We ran LDA on a (010) slab of HfCoSi (hafnium cobalt silicide) (space group Pnma) (film thickness 9.5 Å) and found that its DOS within ~0.2 eV of E_F is 0.821 states/eV per atom. When intermetallic Pd2Cu7Al3 (space group Imm2) is calculated with PET-OMat-S (machine-learned potential), the bulk modulus B_0 is 142 GPa. When ordered Ge2.5Si1.5C3 (space group Cm) is calculated with GFN1-xTB (tight binding), the DOS within ~0.4 eV of E_F is 0.110 states/eV per atom. We ran r2SCAN on intermetallic V2Cu (space group Fmmm) and found that its atomic volume is 12.7 A^3/atom. When a Ge(Zn) center (site 1 of 2) in Zn3Ta2O8 (zinc tantalum oxide) (space group C2/c) (substitution level 1/6) is calculated with HSE06, the unit cell dimension a is 9.108 Å, the unit-cell parameter b is 8.425 Å, the c-axis length is 9.445 Å, the avg. dopant–NN distance (4 neighbors) is 2.140 Å and the relative variation of the volume per atom is 3.122 %. When the intermetallic Ti3MnPd4(110) surface (space group P4/mmm) (film thickness 10.9 Å) is calculated with WC, the magnetic moment is 0.08 μB per atom. When the V4ZnGeC2(11-20) surface (space group P-6m2) (film thickness 5.9 Å) is calculated with HSE06 (remark: doubtful: it includes the strain energy of another functional's geometry), the surface energy σ is 2.61 J/m². We ran PBEsol on a V(Sb)^{0} center in Cs2SnSb2 (cesium tin antimonide) (space group C2/c) (30 atoms/cell) and found that its net spin magnetic moment per cell is 1 Bohr magnetons and its maximum atom-resolved spin moment is 0.097 Bohr magnetons.